crystal & space group & system & functional & remark & principal ¹⁷O hyperfine value (smallest in size) [MHz] & principal ¹⁷O hyperfine value (middle in size) [MHz] & principal ¹⁷O hyperfine value (largest in size) [MHz] & core-polarization part of the isotropic ¹⁷O hyperfine coupling [MHz] \\
\hline
alpha-Al2O3 & R-3c & C on Al's site next to a vacancy of Al, charge +3, spin 5/2, about C1 symmetry, nucleus: O with 3 Al at 1.86 to 1.94 Å, 4.12 Å from the atom with the most spin, mean of 2 alike & HSE06 & - & 14.4 & 14.6 & -57.6 & 20.2 \\
ferroelectric orthorhombic hafnium dioxide & - & H interstitial defect adjacent to the O self-interstitial, charge 0, spin 1/2, about C1 symmetry, nucleus: O with 1 O at 2.05 Å and 3 Hf at 2.09 to 2.22 Å, 2.05 Å from the atom with the most spin & HSE06 & this charge is never the stable one; the electron may be partly the host's own & 3.78 & 4.33 & -203 & 59.3 \\
monoclinic indium gallium zinc oxide (InGaZnO4) & P2/m & F substitutional on O adjacent to a Li substitutional on Zn, Ga and Zn ordered in rows, charge +2, spin 1, on the O site with 3 In and 1 Zn at a mean 2.12 Å, about C1 symmetry, nucleus: O with 2 Ga at 1.86 to 2.11 Å and 2 Zn at 2.04 to 2.05 Å, 2.65 Å from the atom with the most spin & HSE06 & - & 2.35 & 2.49 & -12.6 & 4.15 \\
quartz (silicon dioxide) & P3221 & Al substitutional on Si adjacent to an As substitutional on Si, charge -1, spin 1/2, about C1 symmetry, nucleus: O with 1 Si at 1.61 Å and 1 As at 1.75 Å, 1.75 Å from the atom with the most spin & HSE06 & this charge is never the stable one & -22.2 & -22.4 & -44.6 & 5.11 \\
monoclinic zirconium oxide & - & Fe substitutional on Zr, charge -1, spin 5/2, about C1 symmetry, nucleus: O with 1 Fe at 1.97 Å and 2 Zr at 2.07 to 2.14 Å, 1.97 Å from the atom with the most spin & HSE06 & - & -9.60 & -12.1 & -18.1 & 3.70 \\
HfZrO4 & Pc & C on O's site next to interstitial H, polar orthorhombic phase, Hf and Zr in alternate (001) planes, charge 0, spin 1/2, on the O site with 2 Hf and 1 Zr at a mean 2.11 Å, about C1 symmetry, nucleus: O with 2 Hf at 2.04 to 2.19 Å and 1 Zr at 2.14 Å, 2.63 Å from the atom with the most spin & HSE06 & this charge is never the stable one & -12.2 & -12.5 & -38.1 & 7.01 \\
rutile TiO2 & P42/mnm & Cu on Ti's site, charge -1, spin 1, about D2h symmetry, nucleus: O with 2 Ti at 1.90 to 1.92 Å and 1 Cu at 1.99 Å, 1.99 Å from the atom with the most spin, mean of 4 alike & HSE06 & - & -12.5 & -13.1 & -51.6 & 10.7 \\